At the r²SCAN level, the (20-21) surface plane of AgMgY (space group P-62m) shows a surface formation energy of 1.08 J/m2.